Computed values

- AuRhTi$_{2}$ [P4/mmm]: r²SCAN reflectance (450 nm) 50 %, reflectance (550 nm) 52 %, reflectance (633 nm) 56 %, reflectance (650 nm) 57 %
- Ga$_{2}$Sc$_{3}$ [P4/mbm]: r²SCAN reflectance (450 nm) 38 %, reflectance (550 nm) 44 %, reflectance (633 nm) 58 %, reflectance (650 nm) 60 %